Computed values

Formula  Space group  Functional  Result
Br9 Cs3 Fe2  P6_3/mmc  r²SCAN+U+rVV10  largest spin moment within a sphere 3.97 μB; best other order less best altermagnet -16 meV per magnetic atom
Cr1 Hf2 Si2  C2/m  r2SCAN  largest spin moment within a sphere 2.34 μB
Fe2 La1 Si4 Y1  Pm  r2SCAN  largest spin moment within a sphere 1.62 μB
K2CrZr2S6  C2/m  r2SCAN  largest spin moment within a sphere 2.64 μB